Simulation summary

## B19 PdTi (Pmma)
r2SCAN meta-GGA results
spectral width of the hyperbolic region: 0.00 eV
CIELAB chroma: 2
lightness L*: 75
color coordinate a*: 1
b* value: -1
minimum plasma frequency over polarization directions: 3.80 eV

## AlCaIn (P6_3mc)
r2SCAN meta-GGA results
spectral width of the hyperbolic region: 0.00 eV
CIELAB chroma: 5
lightness L*: 85
color coordinate a*: 1
b* value: 5
minimum plasma frequency over polarization directions: 1.63 eV

## TiTa3S8 (P-3m1)
r2SCAN meta-GGA results
spectral width of the hyperbolic region: 0.47 eV
CIELAB chroma: 22
lightness L*: 69
color coordinate a*: -4
b* value: 21
minimum plasma frequency over polarization directions: 1.05 eV

## CaAg2Al3 (P6/mmm)
r2SCAN meta-GGA results
spectral width of the hyperbolic region: 0.00 eV
CIELAB chroma: 3
lightness L*: 81
color coordinate a*: 2
b* value: 2
minimum plasma frequency over polarization directions: 5.42 eV

## CaCuGa3 (I4mm)
r2SCAN meta-GGA results
spectral width of the hyperbolic region: 0.00 eV
CIELAB chroma: 4
lightness L*: 81
color coordinate a*: -1
b* value: 3
minimum plasma frequency over polarization directions: 6.32 eV

## BPd4Sr (Pnma)
r2SCAN meta-GGA results
spectral width of the hyperbolic region: 0.00 eV
CIELAB chroma: 4
lightness L*: 78
color coordinate a*: 1
b* value: 4
minimum plasma frequency over polarization directions: 2.44 eV

## Sb2SnTe (R3m)
r2SCAN+rVV10 results
spectral width of the hyperbolic region: 0.00 eV
CIELAB chroma: 3
lightness L*: 84
color coordinate a*: 0.00
b* value: -3
solar absorptance of a flat surface: 37 %

## GaLiMg (Cmcm)
r2SCAN meta-GGA results
spectral width of the hyperbolic region: 0.00 eV
CIELAB chroma: 8
lightness L*: 82
color coordinate a*: 1
b* value: -8
minimum plasma frequency over polarization directions: 6.11 eV

## Hg3Lu (P6_3/mmc)
r2SCAN+rVV10 results
spectral width of the hyperbolic region: 0.00 eV
CIELAB chroma: 6
lightness L*: 87
color coordinate a*: 3
b* value: 5
minimum plasma frequency over polarization directions: 5.78 eV

## Bi3Sr (Pm-3m)
r2SCAN meta-GGA results
spectral width of the hyperbolic region: 0.00 eV
CIELAB chroma: 2
lightness L*: 89
color coordinate a*: 2
b* value: 1
minimum plasma frequency over polarization directions: 6.56 eV

## AlCY (Cmcm)
r2SCAN+rVV10 results
spectral width of the hyperbolic region: 0.00 eV
CIELAB chroma: 1
lightness L*: 70
color coordinate a*: 1
b* value: 0.00
minimum plasma frequency over polarization directions: 2.33 eV

## ThAl2 (P6/mmm)
r2SCAN meta-GGA results
spectral width of the hyperbolic region: 0.00 eV
CIELAB chroma: 4
lightness L*: 80
color coordinate a*: 3
b* value: -3
minimum plasma frequency over polarization directions: 2.03 eV

## BaHgGe (P-6m2)
r2SCAN meta-GGA results
spectral width of the hyperbolic region: 0.00 eV
CIELAB chroma: 12
lightness L*: 71
color coordinate a*: 11
b* value: 5
minimum plasma frequency over polarization directions: 1.02 eV

## NbPbS2 (P6_3/mmc)
r2SCAN meta-GGA results
spectral width of the hyperbolic region: 0.37 eV
CIELAB chroma: 4
lightness L*: 69
color coordinate a*: -2
b* value: -3
minimum plasma frequency over polarization directions: 2.61 eV

## BaHgSn (P6_3/mmc)
r2SCAN meta-GGA results
spectral width of the hyperbolic region: 0.00 eV
CIELAB chroma: 10
lightness L*: 73
color coordinate a*: 7
b* value: 7
solar absorptance of a flat surface: 49 %

## AgHg2Pt3Se6 (P-3m1)
r2SCAN meta-GGA results
spectral width of the hyperbolic region: 0.28 eV
CIELAB chroma: 5
lightness L*: 75
color coordinate a*: -4
b* value: 1
minimum plasma frequency over polarization directions: 2.11 eV

## KPt2Al2 (I4/mmm)
r2SCAN+rVV10 results
spectral width of the hyperbolic region: 0.00 eV
CIELAB chroma: 13
lightness L*: 83
color coordinate a*: 1
b* value: 13
minimum plasma frequency over polarization directions: 5.44 eV

## YPd2Ga3 (P6/mmm)
r2SCAN meta-GGA results
spectral width of the hyperbolic region: 0.00 eV
CIELAB chroma: 12
lightness L*: 77
color coordinate a*: 0.00
b* value: 12
minimum plasma frequency over polarization directions: 5.61 eV

## BrLu (R-3m)
r2SCAN+rVV10 results
spectral width of the hyperbolic region: 0.10 eV
CIELAB chroma: 6
lightness L*: 60
color coordinate a*: -4
b* value: -5
minimum plasma frequency over polarization directions: 0.79 eV

## β-Ag2Te (P2_1/c)
r2SCAN+rVV10 results
spectral width of the hyperbolic region: 0.00 eV
CIELAB chroma: 2
lightness L*: 72
color coordinate a*: 0.00
b* value: -2
solar absorptance of a flat surface: 58 %

## Sc2WAlC2 (P63/mmc)
r2SCAN meta-GGA results
spectral width of the hyperbolic region: 0.09 eV
CIELAB chroma: 4
lightness L*: 76
color coordinate a*: -2
b* value: 4
minimum plasma frequency over polarization directions: 1.64 eV

## AuSn2 (Pa-3)
r2SCAN meta-GGA results
spectral width of the hyperbolic region: 0.00 eV
minimum plasma frequency over polarization directions: 5.66 eV
difference in reflectivity between polarization directions at a wavelength of 633 nm: 0 points
avg. imaginary dielectric constant from band-to-band transitions (800–2500 nm): 47.4

## AuGa (P2_13)
r2SCAN meta-GGA results
spectral width of the hyperbolic region: 0.00 eV
CIELAB chroma: 2
lightness L*: 94
color coordinate a*: -2
b* value: -1
minimum plasma frequency over polarization directions: 8.29 eV

## Tl2PdSe2 (Pbam)
r2SCAN+rVV10 results
spectral width of the hyperbolic region: 0.00 eV
CIELAB chroma: 4
lightness L*: 71
color coordinate a*: 3
b* value: 2
solar absorptance of a flat surface: 54 %